Simulation summary

We ran r2SCAN on a Ga atom (bonded to 4 O; 3.92 Å from the defect) at interstitial H (charge -1; as H on metal; nearest metals Ga at 1.5 Å, In at 2.0 Å, In at 2.8 Å, Ga at 3.1 Å and In at 3.5 Å) in amorphous InGaO_x (In/Ga = 1/1) (remark: not checked against measurements; a learned potential made the glass; usually not the lowest form at this charge; without the cell's charged background, about 0.2 eV higher per unit of positive charge; with the core hole its sign may differ) and found that its Ga 1s XPS binding energy shift (initial-state approximation) referenced to the mean of all Ga sites in the defect-free film is 0.33 eV and its Ga 1s binding energy shift without final-state effects, relative to the same atom in the absence of the defect is -0.03 eV.

We ran transition-state theory on HSE06-D3(BJ)//r²SCAN+rVV10 with a ωB97M-V cluster correction on the etch step (*N)2(*NH)SiCl + HCl(g) + H2O(g) → (*N)2SiCl2···*NH2 + H2O(g) (HCl adding across the Si-N back bond (to *NH), with H2O as the proton's relay) on Cl/NH-terminated β-Si3N4(0001) (6.0 Cl/nm², 6.0 NH/nm²) (supercell cross-section 1.50 nm²) (remark: r2SCAN+rVV10 missed its lab check on barriers; a higher saddle may lie on the way; a lower path may exist; the products lie above the transition state) and found that its decadic logarithm of the barrier-crossing rate constant in s⁻¹ from the adsorbed state at 25 °C is -27.7, its decadic logarithm of the barrier-crossing rate constant in s⁻¹ from the adsorbed state at 250 °C is -12.2 and its decadic logarithm of the barrier-crossing rate constant in s⁻¹ from the adsorbed state at 600 °C is -4.1.